Calculated properties

According to PBEsol ΔSCF on r²SCAN+rVV10 geometries, a surface O atom (bonded to Si, and to Si of the adsorbate; 0.4 Å below the adsorbate-free surface's top heavy atom) beside the adsorbed product of the step O-SiH(NMe2)2* → O-SiH(NMeCH2)* + HNMe2 (earlier: SiH(NMe2)3 binds at O-H and loses NMe2 as HNMe2) on amorphous SiO2 with 4.1 OH groups/nm² (surface coverage 0.69 nm⁻²) (remark: its lab check passed, but had no case like this; one small patch, and a learned potential made the glass; the surface is metastable, as it has a lower form; the product may have lower forms) has a core-level O 1s binding energy (from the vacuum level of the adsorbate-free surface, calibrated to one measured line) of 538.44 eV and a core-level O 1s binding-energy shift (relative to the substrate's own line) of 0.28 eV.